First-principles data

Ti$_2$PtS$_2$Se$_4$ [#156] was studied in r²SCAN+rVV10, where its E$_{form}$ equals -1.1 eV per atom. ordered HgS$_{0.6}$Te$_{0.4}$ [#119] was studied in LDA, where its E$_{form}$ equals -0.2 eV per atom.